With DFT-r2SCAN, we obtain for PbSb2O6-type calcium metaantimonate a D_calc of 5.24 g/cm³, a formation energy with respect to competing phases of -78 meV/atom and a cohesion energy of 4.76 eV/atom.

Calculations on Ge7As5 [#55] with DFT-r2SCAN yield a D_calc of 4.14 g/cm³, a formation energy with respect to competing phases of 14 meV/atom and a cohesion energy of 3.49 eV/atom.

Calculations on Mg2Zn [Fddd] with DFT-r2SCAN yield a D_calc of 3.24 g/cm³, a formation energy with respect to competing phases of 6 meV/atom, a cohesion energy of 1.71 eV/atom and a total DOS at the Fermi energy of 0.40 per eV per atom.

Calculations on Zn24Be3S26 [#8] with DFT-r2SCAN yield a D_calc of 3.93 g/cm³, a formation energy with respect to competing phases of 66 meV/atom and a cohesion energy of 3.26 eV/atom.

Calculations on NaTa2N3 [#194] with DFT-r2SCAN yield a D_calc of 10.06 g/cm³, a formation energy with respect to competing phases of 123 meV/atom and a cohesion energy of 6.30 eV/atom.

With DFT-r2SCAN, we obtain for Tc4Pd3Zn [P-6m2] a D_calc of 11.28 g/cm³, a formation energy with respect to competing phases of 316 meV/atom, a cohesion energy of 4.77 eV/atom and a total DOS at the Fermi energy of 0.62 per eV per atom.

With r2SCAN+rVV10, we obtain for LiTlBaMg(PO4)2(SO4) [P-3] a D_calc of 4.64 g/cm³, a formation energy with respect to competing phases of 56 meV/atom and a cohesion energy of 5.10 eV/atom.

With DFT-r2SCAN, we obtain for CrTi2N3 [#12] a D_calc of 5.66 g/cm³, a formation energy with respect to competing phases of 50 meV/atom, a cohesion energy of 6.07 eV/atom and a total DOS at the Fermi energy of 0.43 per eV per atom.